| crystal | symmetry | case | functional | remark | E_f [eV] |
|---|---|---|---|---|---|
| TaNbC | P2/m | neutral carbon monovacancy (VC) (next to 4 Nb and 2 Ta), 24-atom cell, chemical potentials of the pure elements | SevenNet-0 (machine-learned potential) | - | 1.70 |
| BaZnAsF | P4/nmm | neutral fluorine monovacancy (VF), 32-atom cell, chemical potentials of the pure elements | DFT-r2SCAN | doubtful | 6.46 |
| Sc2InN3 | P-3m1 | neutral scandium monovacancy (VSc) (site 1 of 2), 36-atom cell, chemical potentials of the pure elements | PET-OMat-S (machine-learned potential) | - | 8.65 |
| ordered AlAs0.5Sb0.5 | R3m | neutral aluminum monovacancy (VAl) (next to 1 As and 3 Sb), 28-atom cell, chemical potentials of the pure elements | DFT-r2SCAN | doubtful | 2.76 |